1. alpha-quartz SiO2 in P3221, substitutional N impurity at the O site paired with a substitutional Hf impurity at the Si site, charge +1, spin 1, about C1 symmetry, nucleus: O with 2 Si at 1.60 to 1.62 Å, 2.62 Å from the atom with the most spin: r2SCAN on HSE06 geometries nuclear quadrupole coupling constant of ¹⁷O -4.80 MHz, Voronoi spin population of the atom 0.039 electrons
2. one F atom on free-standing graphene with a six-atom hole (one ring) whose 6 rim atoms are replaced by O: r2SCAN+rVV10 (remark: barely checked against measurements) atomic binding energy at the strongest binding site (free-atom reference, exothermic positive) 2.41 eV, adsorption energy vs ½ F2 at the lowest-energy site -1.57 eV, deepest-site energy referenced to an adatom on the defect-free sheet -0.89 eV